Calculated properties

Crystal; Theory; Remark; Relative stability of substitutional Re (energy above the lowest-energy Re state there) [eV]; Energy of the Re_Ru–V_Ru pair relative to the most stable Re state there [eV]
grain-boundary diffusion of Re along the (11-21)[1-100] symmetric tilt boundary of hcp Ru; RPBE; the same calculation in r2SCAN missed its lab check; 0.00; 1.77